Simulation summary

With GGA-PBEsol, we obtain for the (10-10) face of Cd-In compound Cd3In (space group R-3m) (slab thickness = 4.8 Å) a D(E) averaged from about 0.2 eV below to about 0.2 eV above EF of 0.424 states/eV per atom.
With rev-vdW-DF2, we obtain for the neutral Si self-interstitial (Si_i) in SiGe (space group R3m) (+0.5% biaxial strain in the (0001) plane (cubic {111}), 32-atom supercell) a calculated HOMO-LUMO energy gap ΔEHL of 0.000 eV.
With GGA-PBE, we obtain for Ge2N2O (space group Cmc21) a formation enthalpy of -0.5 eV/atom.
With r²SCAN+D3(BJ), we obtain for a neutral missing S atom (v_S) in HfSSe (space group P-3m1) (24-atom supercell) (remark: doubtful: the moment doesn't fit the electron count, so bands are partly filled on this k-mesh) a calculated max. energy gap near EF of 0.223 eV and a calculated HOMO-LUMO energy gap ΔEHL of 0.000 eV.